Calculated properties

| Formula | Symmetry | Case | Method | Result |
|---|---|---|---|---|
| ScGaAl₂N₄ | Cmmm | +2% biaxial strain parallel to (100) | GGA-PBEsol | volume 10 Å³ per atom |
| Y₄RuCo | I422 | - | HSE03 | calculated band gap 0.0 eV |
| InB₄PAs₄ | I4̄ | - | r²SCAN | volume 16 Å³ per atom |
| HgZnTe₂ | P4̄m2 | +3% biaxial strain parallel to (001) | evGW@r2SCAN | calculated band gap 0.9 eV |
| LaGaSe₂ | P2₁ | pressure: 1 GPa | GGA-PBEsol | longest distance from Ga to its first shell of neighbours 3.198 Å; change in volume -1.643 % |
| Ba₃MoO₆ | C2/m | +2% biaxial strain parallel to (010) | PET-MAD-S 1.6 (machine-learned potential) | energy relative to the unstrained cell 6.486 meV/atom; mean in-plane stress, positive in tension 2.966 GPa |
| B₂NAs | P4̄m2 | - | r²SCAN | calculated band gap 0.2 eV |
| MgBiO3 | R-3 | +1% biaxial strain in the (10-10) plane | HISS | volume 13 Å³ per atom |
| BaGeAs₂O₈ | C2/m | -3% biaxial strain parallel to (001) | r²SCAN | lattice constant a 7.864 Å; lattice constant b 5.164 Å; lattice constant c 7.957 Å; density 5.038 g/cm³; shortest distance from Ge to its first shell of neighbours 1.829 Å; longest distance from Ge to its first shell of neighbours 1.887 Å |
| Pt₃Cu | P4/mmm | at the lattice parameters of Au₃Cu | GGA-PBEsol | phonon-limited resistivity at 300 K 20 μΩ cm |
| SrMgIn₂ | Fm3̄m | - | GGA-PBEsol | formation energy -0.3 eV per atom |
| Si₂STe₃ | Cm | - | vdW-DF2 | calculated band gap 0.5 eV |
| Cs₂AuI | R3̄m | - | HSE06 | formation energy -1.0 eV per atom |
| Y₂ScInN₄ | Pmm2 | uniaxial strain ε = -1.2% along [001] | LDA | calculated band gap 0.7 eV |
| ZnGeTe2 | R3m | - | r2SCAN+rVV10 | volume 29 Å³ per atom |
| SnB₂TiSe₆ | R3̄ | - | HSE06 | volume 23 Å³ per atom |
| Nb4RuMo3 | P4/mmm | - | N12 | calculated band gap 0.0 eV |
| Ti₂FeH₂ | I4/mmm | - | r²SCAN | lowest optical phonon at the zone centre (negative if imaginary) 195.1 cm⁻¹ |
| graphite (carbon) | P6₃/mmc | uniaxial strain ε = +1% along [11̄00] | vdW-DF3-opt1 | lowest optical phonon at the zone centre (negative if imaginary) 48.03 cm⁻¹ |
| Al₄Sb₃As | P2₁ | - | HSE06 | calculated band gap 0.4 eV |
| Ba2CuO3 | Immm | +1.5% biaxial strain in the (001) plane | r²SCAN | volume 17 Å³ per atom |
| Ba₂NF | R3̄m | - | PET-MAD-S 1.6 (machine-learned potential) | volume 23 Å³ per atom |
| Ca₂Pt₃Zn | R3̄m | - | PET-MAD-S 1.6 (machine-learned potential) | volume 19 Å³ per atom |
| stannite copper cadmium germanium selenide | - | -3.6% biaxial strain parallel to (001) | r²SCAN | strain normal to the (001) plane 4.803 % |